Computed values

compound & system & functional & remark & electronic reaction energy [eV] & reaction free energy with each gas at 1 bar (200 °C) [eV] & reaction free energy with each gas at 1 bar (300 °C) [eV] & reaction free energy with each gas at 1 bar (400 °C) [eV] \\
\hline
reaction Cu(hfac)2(g) + 2 Al(CH3)3(g) + 21/2 H2(g) → CuAl(s) + Al(hfac)(CH3)2(g) + CH3CCH(g) + C2H4(g) + 4 CH4(g) + 2 H2O(g) + 6 HF(g) & hfac: hexafluoroacetylacetonate & r²SCAN+rVV10//rev-vdW-DF2 & this method missed its lab check, putting depositions too far uphill & -8.86 & -9.11 & -9.47 & -9.79 \\
WBr5(g) + 5/4 SiH4(g) = W(s) + 5/4 SiBr4(g) + 5/2 H2(g) & - & RPBE//rev-vdW-DF2 & this method missed its lab check, putting depositions too far uphill & -2.53 & -3.25 & -3.38 & -3.52 \\